First-principles data

Formula; Symmetry; System; Functional; Mean tensile surface stress (τ_11 + τ_22)/2 [N/m]
Sn3Te2S; Immm; (011) face, outermost layer half a plane of Sn, subsurface Te, Sn and S; r2SCAN+rVV10; 0.7
Y2MgZn4; C2/m; (010) surface, ending in Y2MgZn4 over Y2MgZn4; r²SCAN; 1.3
BaPt5; P6/mmm; (10-10) face, outermost layer half a plane of BaPt, subsurface Pt; r²SCAN; 1.7
TaSiAs; P4/nmm; (001) surface, ending in As over Ta; r²SCAN; 2.5
La9Al3O2; P-3m1; (10-10) face, outermost layer half a plane of LaAl, subsurface 2 La; r²SCAN; 1.0
PuCo2Si2; I4/mmm; (101) face, outermost layer half a plane of Pu, subsurface Co; r²SCAN; 0.4
dicesium chromium tetrachloride; I4/mmm; (001) face, outermost layer CsCl, subsurface CrCl2; r2SCAN+rVV10; 0.0
Ba3Ru2O9; R-3c; (11-20) face, outermost layer Ba3O2, subsurface O; r²SCAN; 0.6
SrAg2SnSe2S2; C2; (001) face, outermost layer half a plane of Sr, subsurface Se, Ag and SnS; r2SCAN+rVV10; 0.3
CdInSbS; R3m; (11-20) surface, ending in CdInSbS over CdInSbS; r2SCAN+rVV10; 0.4
mullite-type Bi2Al4O9; -; (021) face, outermost layer O, subsurface AlO; r²SCAN; 0.0
TbPt2Si; Pnma; (010) face, outermost layer Pt, subsurface TbSi; r²SCAN; -1.4